First-principles data

compound	system	method	remark	E_vac − EF [eV]
manganese phosphorus triselenide	ultrathin sheet, on the lattice of MnPS3	DFT-PBE	-	4.60
NbSe2	sheet	SCAN	-	5.66
ZrSnSe₄	ultrathin sheet, on the lattice of ZrSnS4	PW91	-	5.66
CoVS₂Br₂	ultrathin sheet	DFT (LDA)	doubtful	5.11
ordered Hf₀.₅Zr₀.₅Se₅	ultrathin sheet, -0.5% biaxial strain in its plane	DFT (LDA)	-	5.13
VSe2	sheet	WC	-	5.03
TaMoS4	sheet, +0.8% biaxial strain in its plane	optB86b-vdW	-	6.11
carbon	ultrathin sheet, -1% biaxial strain in its plane	DFT-PBEsol	-	4.22
ScGeGaTe4	sheet, on the lattice of ScGeSbTe4	DFT-r2SCAN	-	5.43
tungsten disulfide	ultrathin sheet, +2% biaxial strain in its plane	rev-vdW-DF2	-	5.89
WNbS4	sheet	revPBE	-	5.81
MnNiSSe	ultrathin sheet	DFT (LDA)	doubtful	4.12
tantalum disulfide	ultrathin sheet	PBEsol+SOC	-	5.93
MoVSe₄	ultrathin sheet, on the lattice of MoVS4	DFT-PBEsol	-	5.28
titanium diselenide	ultrathin sheet	DFT (LDA)	-	5.53
MoReS₄	ultrathin sheet, +6% biaxial strain in its plane	DFT-PBEsol	-	4.41
W₂Sn₂STe₇	ultrathin sheet	rev-vdW-DF2	-	4.86
tungsten ditelluride	ultrathin sheet, +1.5% biaxial strain in its plane	DFT-r2SCAN	doubtful	4.75
CuSnO2	sheet, +2% uniaxial strain along a shortest lattice vector, other dimensions held	PBE+D3(BJ)+U	-	5.33
GeSb₂Se₄	ultrathin sheet, +2.4% biaxial strain in its plane	DFT-r2SCAN	doubtful	5.96
SeMoO₆	ultrathin sheet, on the lattice of WMoO6	HSEsol	doubtful: this k-mesh is coarse for a metal	9.58
GeGa₂Te₄	ultrathin sheet	PW91	doubtful	5.10
Pb2CrWTe6	sheet	DFT-HSE06	doubtful: this k-mesh is coarse for a metal	4.81
HfVS₄	ultrathin sheet, +1.6% uniaxial strain in its plane, at right angles to a shortest lattice vector	DFT-PBE	-	5.93